First-principles data

| formula | symmetry | system | functional | remark | result |
|---|---|---|---|---|---|
| beta-Si3N4 | P63/m | Pt on Si's site, charge 0, atom: N with 3 Si at 1.78 to 1.81 Å and 1 Pt at 2.45 Å, 2.5 Å from the defect | HSE06 ΔSCF on r2SCAN geometries | such values missed their lab check | N 1s binding energy shift with respect to the corresponding site in the pristine bulk 1.00 eV; ΔEB(N 1s) relative to the perfect-crystal N site average 1.11 eV |
| Si-face 4H-SiC(0001) with 1 ML of H in on-top sites | - | N atom (in C6H18HfN3; bonded to 2 C and Hf; one of 3 alike) of the adsorbed product of the step Si-H* + Hf(NMe2)4 → Si-Hf(NMe2)3* + HNMe2, coverage = 1.02/nm2 | PBEsol ΔSCF on r2SCAN+rVV10 geometries | not checked against measurements; the product may have lower forms | ΔEB(N 1s) vs. N bonded to 2 C and 1 Hf in Hf(NMe2)4(g) 0.30 eV |